Simulation summary

r²SCAN+rVV10 run on porous low-k organosilicate glass (SiCOH) with two methyl groups per three Si atoms (simulated as Si27C18O45H54), reaction Si-CH3 + NH3 → Si-NH2 + CH4 of one molecule with one Si-CH3 bond, at one 1.84 Å bond picked for a low transition state and for a low product, with the attacked Si bonded to 3 O and 1 C, and the leaving C to 3 H and 1 Si at angles of 111°, 111° and 111° to the bond, with the molecule beside it, before it reacts (remark: the glass is a bond-switching model) finished: Bader atomic charge Q of the attacked silicon centre = 3.15 e, net Bader charge on the departing C = -0.78 e, atoms-in-molecules (AIM) net charge of the molecule's nitrogen = -1.20 e, net atomic charge of the transferred H from Bader analysis = 0.40 e
r²SCAN+rVV10 run on hydrogenated amorphous SiCN with 39 atomic percent hydrogen (simulated as Si36N22C28H54), reaction Si-N + H2 → Si-H + H-N of one molecule with one Si-N bond, at one 1.77 Å bond picked as typical, with the attacked Si bonded to 1 N and 3 C, and the leaving N to 3 Si at angles of 113° and 119° to the bond, at the transition state (remark: the glass is a bond-switching model; the highest of 2 saddles) finished: Bader atomic charge Q of the attacked silicon centre = 2.78 e, net Bader charge on the departing N = -2.12 e, QTAIM charge of the molecule's attacking H atom = -0.58 e, net atomic charge of the transferred H from Bader analysis = 0.41 e
r²SCAN+rVV10 run on hydrogenated amorphous silicon carbide (SiC:H) with 42% H (modelled as Si40C44H60), reaction Si-Si + HCl → Si-Cl + H-Si of one molecule with one Si-Si bond, at one 2.4 Å bond picked as typical, with the attacked Si bonded to 1 H, 1 C and 2 Si, and the leaving Si to 3 C and 1 Si at angles of 89°, 111° and 119° to the bond, at the transition state (remark: the glass is a bond-switching model; other bonds change too; the highest of 2 saddles) finished: Bader atomic charge Q of the attacked silicon centre = 1.89 e, net Bader charge on the departing Si = 2.68 e, atoms-in-molecules (AIM) net charge of the molecule's chlorine = -0.68 e, net atomic charge of the transferred H from Bader analysis = -0.72 e
r²SCAN+rVV10 run on SiO2 with an amorphous structure, reaction Si-O + NH3 → Si-NH2 + H-O of one molecule with one Si-O bond, at one 1.65 Å bond picked for a low transition state and for a low product, with the attacked Si bonded to 4 O, and the leaving O to 2 Si at an angle of 157° to the bond, before the molecule comes (remark: a learned potential made the glass) finished: Bader atomic charge Q of the attacked silicon centre = 3.27 e, net Bader charge on the departing O = -1.64 e
r²SCAN+rVV10 run on methyl-terminated OSG (SiCOH) with Me/Si = 1.0 (Si22C22O33H66 cell), reaction Si-O + HCl → Si-Cl + H-O of one molecule with one Si-O bond, representative site, bond length 1.61 Å, first shell of attacked Si: 3 O + 1 C, first shell of leaving O: 2 Si at 149° to the bond, transition-state value (remark: the glass is a bond-switching model) finished: Bader atomic charge Q of the attacked silicon centre = 3.05 e, net Bader charge on the departing O = -1.51 e, atoms-in-molecules (AIM) net charge of the molecule's chlorine = -0.75 e, net atomic charge of the transferred H from Bader analysis = 0.65 e